Simulation summary

With transition-state theory on HSE06-D3(BJ)//r2SCAN+rVV10, we obtain for bis(ethylcyclopentadienyl)ruthenium adsorbed on a full inhibitor layer of (3-aminopropyl)triethoxysilane (bound by APTES + H* → SiC7H18NO2* + C2H6O; 0.7 per nm²) on methylated a-SiO2 representing SiOCH, with surface densities of 2.8 nm⁻² for Si-CH3 and 1.4 nm⁻² for OH (in-plane cell area 1.45 nm²) (remark: not checked against measurements; one patch of a glass that a learned potential made; the slab may have a lower form; with estimated vibrations) an Arrhenius E_des for intact molecular desorption at 250 °C of 0.81 eV, a 150 °C rate constant for desorption as the intact molecule, as log10(k/s⁻¹) of 8.6, a 250 °C rate constant for desorption as the intact molecule, as log10(k/s⁻¹) of 10.5 and a 350 °C rate constant for desorption as the intact molecule, as log10(k/s⁻¹) of 11.7.
Calculations on H2 adsorbed on amorphous Al2O3 with 7.2 OH per nm², carrying the product of O-H* + MoCp2H2 → O-MoH2(C5H5)* + CpH (in-plane cell area 1.11 nm²) with transition-state theory on HSE06-D3(BJ)//r2SCAN+rVV10 (remark: not checked against measurements; one patch of a glass that a learned potential made; the slab has a lower form) yield an Arrhenius E_des for intact molecular desorption at 250 °C of 0.03 eV, a 150 °C rate constant for desorption as the intact molecule, as log10(k/s⁻¹) of 12.4, a 250 °C rate constant for desorption as the intact molecule, as log10(k/s⁻¹) of 12.5, a 350 °C rate constant for desorption as the intact molecule, as log10(k/s⁻¹) of 12.5 and a 450 °C rate constant for desorption as the intact molecule, as log10(k/s⁻¹) of 12.5.
With transition-state theory on rev-vdW-DF2//r2SCAN+rVV10, we obtain for RuO4 adsorbed on Cu(110) (clean surface) (in-plane cell area 1.08 nm²) (remark: this method missed its lab check on desorption) an Arrhenius E_des for intact molecular desorption at 250 °C of 3.29 eV, a 150 °C rate constant for desorption as the intact molecule, as log10(k/s⁻¹) of -21.9, a 250 °C rate constant for desorption as the intact molecule, as log10(k/s⁻¹) of -14.4, a 350 °C rate constant for desorption as the intact molecule, as log10(k/s⁻¹) of -9.3 and a 450 °C rate constant for desorption as the intact molecule, as log10(k/s⁻¹) of -5.7.
Calculations on (1-ethyl-1,4-cyclohexadiene)(ethylbenzene)ruthenium adsorbed on TiN(111) surface with a full O monolayer at bulk-continuation N sites, one in three O present as O-H (in-plane cell area 0.93 nm²) with transition-state theory on r2SCAN+rVV10 (remark: not checked against measurements; crowded by its periodic images) yield an Arrhenius E_des for intact molecular desorption at 250 °C of 1.29 eV, a log10 of the pre-exponential for desorption of the adsorbed molecule without reaction, in s⁻¹, at 250 °C of 18.5, a 150 °C rate constant for desorption as the intact molecule, as log10(k/s⁻¹) of 3.1, a 250 °C rate constant for desorption as the intact molecule, as log10(k/s⁻¹) of 6.1, a 350 °C rate constant for desorption as the intact molecule, as log10(k/s⁻¹) of 8.1 and a 450 °C rate constant for desorption as the intact molecule, as log10(k/s⁻¹) of 9.5.
With transition-state theory on rev-vdW-DF2//r2SCAN+rVV10, we obtain for MoF6 adsorbed on a full inhibitor layer of ethanol (bound by EtOH → C2H5O* + ½ H2; 5.9 per nm²) on Mo(110) (clean surface) (in-plane cell area 1.54 nm²) (remark: not checked against measurements; the adsorbed precursor is ionized, so this holds only at about one per cell; with estimated vibrations) an Arrhenius E_des for intact molecular desorption at 400 °C of 1.83 eV, a 250 °C rate constant for desorption as the intact molecule, as log10(k/s⁻¹) of -2.4, a 400 °C rate constant for desorption as the intact molecule, as log10(k/s⁻¹) of 1.6 and a 550 °C rate constant for desorption as the intact molecule, as log10(k/s⁻¹) of 4.1.
With transition-state theory on ωB97M-V//r2SCAN+rVV10, we obtain for MoF6 adsorbed on hydroxylated monoclinic HfO2(-111), with 2.3 terminal OH and 2.3 bridging OH per nm² (1.31 nm² cell) (remark: not checked against measurements; includes a rearrangement of the surface; the adsorbed molecule has a nearly broken bond; the reference surface relaxed to a lower form) an Arrhenius E_des for intact molecular desorption at 250 °C of 2.52 eV, a 150 °C rate constant for desorption as the intact molecule, as log10(k/s⁻¹) of -11.3, a 250 °C rate constant for desorption as the intact molecule, as log10(k/s⁻¹) of -5.5, a 350 °C rate constant for desorption as the intact molecule, as log10(k/s⁻¹) of -1.6 and a 450 °C rate constant for desorption as the intact molecule, as log10(k/s⁻¹) of 1.2.
With transition-state theory on HSE06-D3(BJ)//r2SCAN+rVV10, we obtain for (1-ethyl-1,4-cyclohexadiene)(ethylbenzene)ruthenium adsorbed on amorphous Si2N2O slab bearing NH2 (1.7 nm⁻²), OH (3.4 nm⁻²) and NH (3.4 nm⁻²) (in-plane cell area 1.18 nm²) (remark: not checked against measurements; one patch of a glass that a learned potential made; the slab has a lower form) an Arrhenius E_des for intact molecular desorption at 250 °C of 0.97 eV, a 150 °C rate constant for desorption as the intact molecule, as log10(k/s⁻¹) of 6.7, a 250 °C rate constant for desorption as the intact molecule, as log10(k/s⁻¹) of 8.9, a 350 °C rate constant for desorption as the intact molecule, as log10(k/s⁻¹) of 10.4 and a 450 °C rate constant for desorption as the intact molecule, as log10(k/s⁻¹) of 11.4.
With transition-state theory on r2SCAN+rVV10, we obtain for tricarbonyl(trimethylenemethane)ruthenium adsorbed on a full inhibitor layer of (tert-butyl)(dimethylamino)dimethylsilane (bound by SiMe2(tBu)(NMe2) → SiC8H20N* + ½ H2; 1.9 per nm²) on Ru(0001) (clean surface) (in-plane cell area 1.57 nm²) (remark: not checked against measurements; it binds more strongly between the inhibitors; with estimated vibrations) an Arrhenius E_des for intact molecular desorption at 250 °C of 0.51 eV, a log10 of the pre-exponential for desorption of the adsorbed molecule without reaction, in s⁻¹, at 250 °C of 17.6, a 150 °C rate constant for desorption as the intact molecule, as log10(k/s⁻¹) of 11.4 and a 250 °C rate constant for desorption as the intact molecule, as log10(k/s⁻¹) of 12.6.
Calculations on tetraisopropoxohafnium adsorbed on a full inhibitor layer of aniline (bound by aniline → C6H6N* + ½ H2; 2.7 per nm²) on W(110) (clean surface) (in-plane cell area 1.48 nm²) with transition-state theory on rev-vdW-DF2//r2SCAN+rVV10 (remark: not checked against measurements; with estimated vibrations) yield an Arrhenius E_des for intact molecular desorption at 250 °C of 1.06 eV, a 150 °C rate constant for desorption as the intact molecule, as log10(k/s⁻¹) of 7.2, a 250 °C rate constant for desorption as the intact molecule, as log10(k/s⁻¹) of 9.7 and a 350 °C rate constant for desorption as the intact molecule, as log10(k/s⁻¹) of 11.3.
Calculations on (2,4-dimethylpentadienyl)(ethylcyclopentadienyl)ruthenium adsorbed on pristine cubic TaN(100), distorted (in-plane cell area 1.54 nm²) with transition-state theory on r2SCAN+rVV10 (remark: not checked against measurements; crowded by its periodic images; its electronic state is in doubt; the adsorbed molecule has a nearly broken bond; the ideal slab's distortion is peculiar to this cell) yield an Arrhenius E_des for intact molecular desorption at 250 °C of 3.46 eV, a log10 of the pre-exponential for desorption of the adsorbed molecule without reaction, in s⁻¹, at 250 °C of 20.2, a 150 °C rate constant for desorption as the intact molecule, as log10(k/s⁻¹) of -21.0, a 250 °C rate constant for desorption as the intact molecule, as log10(k/s⁻¹) of -13.1, a 350 °C rate constant for desorption as the intact molecule, as log10(k/s⁻¹) of -7.8 and a 450 °C rate constant for desorption as the intact molecule, as log10(k/s⁻¹) of -4.0.
With transition-state theory on r2SCAN+rVV10, we obtain for MoCl5 adsorbed on a full inhibitor layer of aniline (bound by aniline → C6H6N* + ½ H2; 2.4 per nm²) on Ta(110) (clean surface) (in-plane cell area 1.23 nm²) (remark: not checked against measurements; the adsorbed precursor is ionized, so this holds only at about one per cell; with estimated vibrations) an Arrhenius E_des for intact molecular desorption at 400 °C of 2.34 eV, a log10 of the pre-exponential for desorption of the adsorbed molecule without reaction, in s⁻¹, at 400 °C of 16.8, a 250 °C rate constant for desorption as the intact molecule, as log10(k/s⁻¹) of -5.8, a 400 °C rate constant for desorption as the intact molecule, as log10(k/s⁻¹) of -0.7 and a 550 °C rate constant for desorption as the intact molecule, as log10(k/s⁻¹) of 2.5.
Calculations on tetrakis(dimethylamido)hafnium adsorbed on Rh(111) (clean surface) (in-plane cell area 0.99 nm²) with transition-state theory on r2SCAN+rVV10 (remark: crowded by its periodic images; r2SCAN+rVV10's magnetism here may be an artefact) yield an Arrhenius E_des for intact molecular desorption at 250 °C of 4.03 eV, a log10 of the pre-exponential for desorption of the adsorbed molecule without reaction, in s⁻¹, at 250 °C of 23.6, a 150 °C rate constant for desorption as the intact molecule, as log10(k/s⁻¹) of -24.4, a 250 °C rate constant for desorption as the intact molecule, as log10(k/s⁻¹) of -15.2, a 350 °C rate constant for desorption as the intact molecule, as log10(k/s⁻¹) of -9.0 and a 450 °C rate constant for desorption as the intact molecule, as log10(k/s⁻¹) of -4.5.
Calculations on MoCl5 adsorbed on a full inhibitor layer of (dimethylamino)trimethylsilane (bound by SiMe3(NMe2) → SiC5H14N* + H*; 2.7 per nm²), less one molecule per cell, on unpassivated (111)-oriented CoSi2 with a terminal Si-Co-Si trilayer (in-plane cell area 1.10 nm²) with transition-state theory on optB88-vdW//r2SCAN+rVV10 (remark: not checked against measurements; the adsorbed precursor is ionized, so this holds only at about one per cell; with estimated vibrations) yield an Arrhenius E_des for intact molecular desorption at 400 °C of 1.42 eV, a 250 °C rate constant for desorption as the intact molecule, as log10(k/s⁻¹) of 3.1, a 400 °C rate constant for desorption as the intact molecule, as log10(k/s⁻¹) of 6.2 and a 550 °C rate constant for desorption as the intact molecule, as log10(k/s⁻¹) of 8.1.
With transition-state theory on optB88-vdW//r2SCAN+rVV10, we obtain for H2 adsorbed on Si(100)-(2×1), with one H on each dimer atom, carrying the product of Ru(dmbd)(CO)3 → Ru(dmbd)(CO)2* + CO (1.18 nm² cell) (remark: not checked against measurements) an Arrhenius E_des for intact molecular desorption at 250 °C of 0.01 eV, a 150 °C rate constant for desorption as the intact molecule, as log10(k/s⁻¹) of 12.5, a 250 °C rate constant for desorption as the intact molecule, as log10(k/s⁻¹) of 12.5, a 350 °C rate constant for desorption as the intact molecule, as log10(k/s⁻¹) of 12.5 and a 450 °C rate constant for desorption as the intact molecule, as log10(k/s⁻¹) of 12.5.
With transition-state theory on rev-vdW-DF2//r2SCAN+rVV10, we obtain for HfCl4 adsorbed on a full inhibitor layer of phenol (bound by phenol → C6H5O* + H*; 1.7 per nm²) on amorphous Si3N4 with 4.3 NH2 and 4.3 NH per nm² (1.16 nm² cell) (remark: not checked against measurements; one patch of a glass that a learned potential made; the slab has a lower form; with estimated vibrations) an Arrhenius E_des for intact molecular desorption at 250 °C of 1.70 eV, a 150 °C rate constant for desorption as the intact molecule, as log10(k/s⁻¹) of -1.4, a 250 °C rate constant for desorption as the intact molecule, as log10(k/s⁻¹) of 2.4 and a 350 °C rate constant for desorption as the intact molecule, as log10(k/s⁻¹) of 5.1.
Calculations on dicarbonyl(methylcyclopentadienyl)(nitrosyl)molybdenum adsorbed on a-WO3 surface (4.1 OH nm⁻²) representing the native oxide of tungsten (in-plane cell area 1.46 nm²) with transition-state theory on optB88-vdW//r2SCAN+rVV10 (remark: not checked against measurements; one patch of a glass that a learned potential made) yield an Arrhenius E_des for intact molecular desorption at 250 °C of 0.88 eV, a 150 °C rate constant for desorption as the intact molecule, as log10(k/s⁻¹) of 7.4, a 250 °C rate constant for desorption as the intact molecule, as log10(k/s⁻¹) of 9.5, a 350 °C rate constant for desorption as the intact molecule, as log10(k/s⁻¹) of 10.8 and a 450 °C rate constant for desorption as the intact molecule, as log10(k/s⁻¹) of 11.8.
With transition-state theory on r2SCAN+rVV10, we obtain for MoCl5 adsorbed on a full inhibitor layer of (dimethylamino)trimethylsilane (bound by SiMe3(NMe2) → SiC5H14N* + ½ H2; 1.9 per nm²), less one molecule per cell, on Ir(111) (clean surface) (in-plane cell area 1.59 nm²) (remark: not checked against measurements; with estimated vibrations) an Arrhenius E_des for intact molecular desorption at 400 °C of 4.28 eV, a log10 of the pre-exponential for desorption of the adsorbed molecule without reaction, in s⁻¹, at 400 °C of 19.1, a 250 °C rate constant for desorption as the intact molecule, as log10(k/s⁻¹) of -22.2, a 400 °C rate constant for desorption as the intact molecule, as log10(k/s⁻¹) of -13.0 and a 550 °C rate constant for desorption as the intact molecule, as log10(k/s⁻¹) of -7.2.
Calculations on H2 adsorbed on hydroxylated monoclinic ZrO2(-111), with 4.5 bridging OH per nm², carrying the product of Ru(chd)(CO)3 → Ru(chd)(CO)2* + CO (in-plane cell area 1.33 nm²) with transition-state theory on HSE06-D3(BJ)//r2SCAN+rVV10 (remark: not checked against measurements) yield an Arrhenius E_des for intact molecular desorption at 250 °C of 0.05 eV, a 150 °C rate constant for desorption as the intact molecule, as log10(k/s⁻¹) of 12.5, a 250 °C rate constant for desorption as the intact molecule, as log10(k/s⁻¹) of 12.7, a 350 °C rate constant for desorption as the intact molecule, as log10(k/s⁻¹) of 12.7 and a 450 °C rate constant for desorption as the intact molecule, as log10(k/s⁻¹) of 12.8.
With transition-state theory on rev-vdW-DF2//r2SCAN+rVV10, we obtain for bis(ethylcyclopentadienyl)ruthenium adsorbed on a full inhibitor layer of butanethiol (bound by BuSH + OH* → C4H9S* + H2O; 4.1 per nm²) on amorphous MoO3 with 4.1 OH per nm² (a model of molybdenum's native oxide) (1.46 nm² cell) (remark: not checked against measurements; one patch of a glass that a learned potential made; with estimated vibrations) an Arrhenius E_des for intact molecular desorption at 250 °C of 0.72 eV, a 150 °C rate constant for desorption as the intact molecule, as log10(k/s⁻¹) of 9.7, a 250 °C rate constant for desorption as the intact molecule, as log10(k/s⁻¹) of 11.3 and a 350 °C rate constant for desorption as the intact molecule, as log10(k/s⁻¹) of 12.4.